Simulation summary

Crystal	Space group	Case	Functional	Remark	Highest phonon wavenumber at q = 0 (without LO–TO splitting) [cm^-1]
Ga$_6$P$_2$AsSb$_3$	P3m1	uniaxial strain ∥ [0001]: +1.2%	PBEsol	without LO-TO splitting	344